First-principles data

r2SCAN+D4 predicts that BaSrCa2O2Te2 [P3m1] (+1.2% biaxial strain in the (0001) plane) has a volume of 30 Å3/atom.
r²SCAN gives Fr2CdH4 [I4/mmm] a volume of 21 Å3/atom.